Calculated properties

r²SCAN+rVV10 gives the reaction O-H* + InMe3 → O-InMe2* + CH4 (first ligand exchange) on a-SiO2 slab with a surface OH concentration of 4.1 per nm² (simulation box cross-sectional area: 1.45 nm2) (remark: this method missed its lab check on barriers; one patch of a glass that a learned potential made) an activation energy from the adsorbed state of 0.21 eV, an E(TS) − E(separated reactants) of -0.63 eV and an E_a,rev (from adsorbed products) of 1.41 eV.
r²SCAN+rVV10 gives the reaction BCl* → B* + Cl* (decomposition of an adsorbed fragment; the group's Cl moves to a surface Si atom that is two bonds from its site) bridging the two atoms of one dimer (Si and Si) on Si(001)-(2×1), bare except at the reaction site (slab model with a 2.36 nm² lateral cell) (remark: this method missed its lab check on barriers) an activation energy E_a of 1.17 eV and a ΔE‡_rev of 0.62 eV.